Computed values

| Formula | Symmetry | Theory | Remark | ΔE$_{mix}$ vs. P4mm PdFe$_2$CoNi and P4mm PdPt$_2$CoNi [meV per atom] |
|---|---|---|---|---|
| Pd$_4$Fe$_3$Pt$_5$Co$_4$Ni$_4$ | I4mm | DFT (r2SCAN) | doubtful: it includes the strain energy of another functional's geometry | 14.02 |